[DFT-HSE06] zinc-blende CdTe [F-43m], Cl on Te's site next to In on Cd's site (remark: shallow levels aren't counted): upper limit of the stable charge-state range = 2 e, minimum stable defect charge q = 0 e
[DFT-HSE06] cubic carbon [Fd-3m], defect pair of a C vacancy and a H interstitial (remark: shallow levels aren't counted): upper limit of the stable charge-state range = 1 e
[DFT-HSE06] diamond cubic elemental silicon, defect pair of a substitutional Se dopant and a Ni interstitial (remark: shallow levels aren't counted): upper limit of the stable charge-state range = 2 e, minimum stable defect charge q = 0 e
[DFT-HSE06] monoclinic hafnium(IV) oxide, defect pair of a Ba atom occupying a Hf lattice site and a H interstitial (remark: the host may rearrange around Ba_Hf–H_i(+1); shallow levels aren't counted): upper limit of the stable charge-state range = 1 e
[DFT-HSE06] wurtzite AlN [P63mc], C on N's site next to C on N's site (remark: C_N–C_N(+4) may not be converged; shallow levels aren't counted): upper limit of the stable charge-state range = 4 e
[DFT-HSE06] beta-gallium sesquioxide [C2/m], defect pair of a F atom occupying an O lattice site and a Ge atom occupying a Ga lattice site (remark: shallow levels aren't counted): upper limit of the stable charge-state range = 2 e, minimum stable defect charge q = 0 e
[DFT-HSE06] rutile TiO2 [P42/mnm], Mg on Ti's site next to a vacancy of O (remark: sensitive to the host's soft mode; the host may rearrange around Mg_Ti–v_O(+2); shallow levels aren't counted): upper limit of the stable charge-state range = 2 e
[DFT-HSE06] monoclinic hafnium zirconate [Pc], defect pair of a Ga atom occupying a Hf lattice site and an O monovacancy, ordered alloy (remark: shallow levels aren't counted): upper limit of the stable charge-state range = 2 e, minimum stable defect charge q = -3 e
[DFT-HSE06] beta-trisilicon tetranitride, defect pair of a C atom occupying a Si lattice site and a H interstitial (remark: shallow levels aren't counted): upper limit of the stable charge-state range = 1 e, minimum stable defect charge q = -3 e
[DFT-HSE06] wurtzite GaN [P63mc], F on N's site next to F on N's site (remark: shallow levels aren't counted): upper limit of the stable charge-state range = 4 e, minimum stable defect charge q = 0 e
[DFT-HSE06] quartz (silicon(IV) oxide) [P3₂21], defect pair of a S atom occupying an O lattice site and a Si monovacancy (remark: shallow levels aren't counted): upper limit of the stable charge-state range = 2 e
[DFT-HSE06] monoclinic zirconium(IV) oxide [P2₁/c], defect pair of a Sr atom occupying a Zr lattice site and an O monovacancy (remark: the host may rearrange around Sr_Zr–v_O(+2); shallow levels aren't counted): upper limit of the stable charge-state range = 2 e